CaRhAs in #189 was studied in r2SCAN meta-GGA, where its permittivity at 633 nm (ε1) equals 1.4 and its permittivity at 633 nm (ε2) equals 11.
Within r2SCAN meta-GGA, TaPd4Au4 in #139 is found to have a permittivity at 633 nm (ε1) of -3.5 and a permittivity at 633 nm (ε2) of 30.
Within r2SCAN meta-GGA, SrAg3In3 in #59 is found to have a permittivity at 633 nm (ε1) of -13 and a permittivity at 633 nm (ε2) of 15.
Y2Ni3 in Cmce was studied in r2SCAN meta-GGA, where its permittivity at 633 nm (ε1) equals -4.2 and its permittivity at 633 nm (ε2) equals 25.
Within r2SCAN meta-GGA, La6RuIr2Au in #146 is found to have a permittivity at 633 nm (ε1) of 3.8 and a permittivity at 633 nm (ε2) of 18.
SrPd2Ge2 in #139 was studied in r2SCAN meta-GGA, where its permittivity at 633 nm (ε1) equals -4.3 and its permittivity at 633 nm (ε2) equals 11.
Ni2RhSb6 in #162 was studied in r2SCAN meta-GGA, where its permittivity at 633 nm (ε1) equals 8.9 and its permittivity at 633 nm (ε2) equals 47.
NiRh2B2 in #15 was studied in r2SCAN meta-GGA, where its permittivity at 633 nm (ε1) equals 0.25 and its permittivity at 633 nm (ε2) equals 24.
Within r2SCAN meta-GGA, Y4FeGa12 in Im-3m is found to have a permittivity at 633 nm (ε1) of -5.2 and a permittivity at 633 nm (ε2) of 28.
Within r2SCAN meta-GGA, Sr2LaPd2 in P4/mbm is found to have a permittivity at 633 nm (ε1) of -2.0 and a permittivity at 633 nm (ε2) of 16.
Within r2SCAN meta-GGA, ThCu2Ge2 in #139 is found to have a permittivity at 633 nm (ε1) of 6.8 and a permittivity at 633 nm (ε2) of 20.
YNi3Ga4 in #123 was studied in r2SCAN meta-GGA, where its permittivity at 633 nm (ε1) equals -6.5 and its permittivity at 633 nm (ε2) equals 15.
Within r2SCAN meta-GGA, Zr3NiIrAuAl3 in #174 is found to have a permittivity at 633 nm (ε1) of 0.62 and a permittivity at 633 nm (ε2) of 25.
TiNi4Rh in #191 was studied in r2SCAN meta-GGA, where its permittivity at 633 nm (ε1) equals 0.36 and its permittivity at 633 nm (ε2) equals 38.
Within r2SCAN meta-GGA, La4AuZn3 in #123 is found to have a permittivity at 633 nm (ε1) of -5.6 and a permittivity at 633 nm (ε2) of 20.
Ba2Ni2Au in Immm was studied in r2SCAN meta-GGA, where its permittivity at 633 nm (ε1) equals 1.3 and its permittivity at 633 nm (ε2) equals 16.
ScCoGe in #129 was studied in r2SCAN meta-GGA, where its permittivity at 633 nm (ε1) equals 3.2 and its permittivity at 633 nm (ε2) equals 15.
ZrTi5Ru4 in P4/mmm was studied in r2SCAN meta-GGA, where its permittivity at 633 nm (ε1) equals 17 and its permittivity at 633 nm (ε2) equals 35.
Within r2SCAN meta-GGA, Pd3InAl2 in #123 is found to have a permittivity at 633 nm (ε1) of -5.5 and a permittivity at 633 nm (ε2) of 5.0.
Sc3Ir4Si4 in #71 was studied in r2SCAN meta-GGA, where its permittivity at 633 nm (ε1) equals 5.8 and its permittivity at 633 nm (ε2) equals 17.
Within r2SCAN meta-GGA, Y2RhGa8 in #123 is found to have a permittivity at 633 nm (ε1) of -7.1 and a permittivity at 633 nm (ε2) of 26.
SrNi5Si3 in #63 was studied in r2SCAN meta-GGA, where its permittivity at 633 nm (ε1) equals -5.1 and its permittivity at 633 nm (ε2) equals 19.
Within r2SCAN meta-GGA, Zr6AgIn in #200 is found to have a permittivity at 633 nm (ε1) of -17 and a permittivity at 633 nm (ε2) of 23.
Sc2SbSe in #62 was studied in r2SCAN meta-GGA, where its permittivity at 633 nm (ε1) equals 7.7 and its permittivity at 633 nm (ε2) equals 7.8.
Nb3C2 in #167 was studied in r2SCAN meta-GGA, where its permittivity at 633 nm (ε1) equals 3.5 and its permittivity at 633 nm (ε2) equals 29.
Zr5Ga in #65 was studied in r2SCAN meta-GGA, where its permittivity at 633 nm (ε1) equals -5.4 and its permittivity at 633 nm (ε2) equals 23.
Sn3TeSe8 in #166 was studied in r2SCAN+rVV10, where its permittivity at 633 nm (ε1) equals 13 and its permittivity at 633 nm (ε2) equals 5.3.
ScZr11 in #191 was studied in r2SCAN meta-GGA, where its permittivity at 633 nm (ε1) equals -2.9 and its permittivity at 633 nm (ε2) equals 25.
Ca3Au9Sb2 in #71 was studied in r2SCAN meta-GGA, where its permittivity at 633 nm (ε1) equals -9.7 and its permittivity at 633 nm (ε2) equals 19.
Sr2Ge2Si in C2/m was studied in r2SCAN meta-GGA, where its permittivity at 633 nm (ε1) equals 6.9 and its permittivity at 633 nm (ε2) equals 12.
Within r2SCAN meta-GGA, BaLaZn2Si2 in P-3m1 is found to have a permittivity at 633 nm (ε1) of 2.4 and a permittivity at 633 nm (ε2) of 17.
Within r2SCAN meta-GGA, CaPd2PtB in P4/mmm is found to have a permittivity at 633 nm (ε1) of -2.7 and a permittivity at 633 nm (ε2) of 27.